Simulation summary

[r²SCAN+rVV10] amorphous SiO2 with 4.1 OH per nm², reaction O-H* + O-Pd(acac)* → (O)2Pd* + Hacac (later ligand exchange; following O-H* + Pd(acac)2 → O-Pd(acac)* + Hacac; the grafted Pd is bonded to one O and one OH of the surface), 1.45 nm² cell (remark: may be largely strain; one patch of a glass that a learned potential made): product bond length r(Pd–O) for the newly formed bond = 1.89 Å
[r2SCAN] Mn at the coincidence interface of Mo(110) with N-terminated WC-type TaN(0001), substituting on the most compressed Mo site, one solute atom per 1.05 nm², matched at 15:14 surface cells, rotated by 0.4°, TaN strained by 1.4% and -0.7% (remark: not checked against measurements; an idealized interface, with no sites tried inside the TaN): segregation energy from substitutional solution in bulk molybdenum (negative when the solute is bound) = 0.02 eV
[LAK on r²SCAN geometries] indium zinc oxide (amorphous, 1 In per 2 Zn), O atom (bonded to 3 In and 1 Zn; 3.04 Å from the defect) at an O vacancy holding one H (charge -1; as H on metal; the missing O was bonded to 2 In and 2 Zn; nearest metals Zn at 1.9 Å, In at 2.1 Å, Zn at 2.4 Å, In at 2.5 Å and Zn at 2.9 Å) (remark: such values missed their lab check; a learned potential made the glass; it may ionize in a larger cell; metals trap two of the electrons, and in HSE06 such forms are almost never as stable as charge +1; includes a lasting rearrangement of the glass): NQCC C_Q for ¹⁷O = -3.26 MHz
[r2SCAN] chromium impurity at the CSL Σ5 (310)[001] symmetric tilt boundary in fcc rhodium, area per solute atom of 0.91 nm² (remark: only its sign was checked against measurements): Rice-Wang change in work of separation per solute atom, solute at its most stable site on either fracture surface (negative if embrittling) = -0.17 eV, change in the Griffith work of interfacial separation due to the solute (most stable site on either fracture surface) = -0.03 J/m^2
[r2SCAN] 4H-SiC (space group P63mc), Mg on Si's site next to interstitial F, 4H polytype, charge 0, Cs symmetry, local vibrational mode: the 6th highest of 6, in a phonon gap (remark: its lab check passed, but had no case like this): harmonic frequency = 666 cm^-1, harmonic wavenumber ν̃ of the ²⁶Mg-labelled defect (²⁶Mg replacing ²⁴Mg) = 660 cm^-1, wavenumber ν̃ in the harmonic approximation (C-13 rather than C-12 at a site 1.45 Å away from the defect's F) = 658 cm^-1
[r2SCAN] VSi2 (space group #180), interstitial fluorine diffusion, F surrounded by 2 Si and 1 V at the rate-determining saddle point for three-dimensional diffusion: F Bader charge = -1.00 e, V_Bader(F) = 8.3 Å^3
[r2SCAN] cation-codoped polar orthorhombic ZrO2 containing La (6.25% of cation sites) and Ta (6.25% of cation sites), (001) film, -2% biaxial strain, Zr28La2Ta2O64 SQS cell, homogeneous polarization switching via Pbcm with O crossing the cation planes (remark: not checked against measurements): polarization reversal barrier = 113.0 meV per formula unit, energy of the polarization-reversed state with respect to the starting state, for a fixed dopant arrangement = -0.1 meV per formula unit, Ps along c (ΔP/2) = 67.2 μC cm⁻²
[BEEF-vdW on rescaled rev-vdW-DF2 geometries] outward migration of Cl at the Si-terminated (10-11) surface of hexagonal MoSi2, absorbed Cl (up to 2.15 Å deep) to adsorbed, each in its lowest-energy site, 1.4 atoms/nm² (remark: not checked against measurements; metastable, as a structure with a displaced host atom lies over 1 eV lower; a lower route may have been missed; the saddle leads to a state with a displaced host atom; not the effective barrier, as the route passes a lower minimum that would trap the atom): energy of the saddle point relative to the starting site, without zero-point energy = 0.23 eV
[DD-PBE0 on HSE06 geometries] h-BN (space group #194), hydrogen interstitial next to a boron-on-nitrogen antisite, at the measured lattice, charge 0, spin 1/2, about Cs symmetry, nucleus: N with 3 B at 1.43 to 1.46 Å, 2.55 Å from the atom with the most spin, mean of 2 alike: a_iso(¹⁴N) = 3.71 MHz, nitrogen-14 anisotropic hyperfine parameter (A∥ − a)/2 = 1.37 MHz, quadrupolar coupling constant CQ for nitrogen-14 = -0.49 MHz, Voronoi spin population of the atom = 0.022 electrons
[r²SCAN+rVV10] bare Cu(111), N atom (bonded to 2 C and Ge; N-C 1.47 to 1.48 Å, N-Ge 1.89 Å) of intact adsorbed Ge(NMe2)4, coverage 1.14 per nm²: height h above the top non-H atom of the adsorbate-free slab = 2.6 Å
[PBEsol on HSE06 geometries] monoclinic ZrO2 (space group P21/c), In on Zr's site, charge +1, spin 1, about C1 symmetry, nucleus: O with 2 Zr at 2.08 to 2.13 Å and 1 O at 2.32 Å, 2.98 Å from the atom with the most spin (remark: a lower, rearranged state exists): a_iso(¹⁷O) = -12.9 MHz, electron–nuclear dipolar coupling constant T for ¹⁷O (A∥ = A_iso + 2T) = -37.4 MHz, quadrupolar coupling constant χ of oxygen-17 = -8.39 MHz, Voronoi spin population of the atom = 0.538 electrons
[r²SCAN+rVV10] one Ar atom on free-standing monolayer 1H-WSe2 with one Se vacancy in the upper face (remark: r2SCAN+rVV10 missed its lab check on the few such cases measured; bonds of the sheet break open; new bonds form within the sheet): permeation transition-state energy relative to the gas phase = 8.95 eV, barrier to pass through the sheet from the upper-side physisorption well = 9.04 eV